Computed values

r²SCAN+rVV10 run on isolated slab of 8 cation layers cleaved from bulk α-Al2O3 (corundum, R-3c) along the (0001) plane, indexed on a 4.8 × 4.8 × 13.0 Å cell, bare (remark: not checked against measurements) finished: surface stress along the cell's 4.75 Å edge (positive if tensile) = -4.44 N/m, surface stress perpendicular to the cell's 4.75 Å edge (positive if tensile) = -4.43 N/m, magnitude of the shear surface stress along the cell's 4.75 Å edge = 0.00 N/m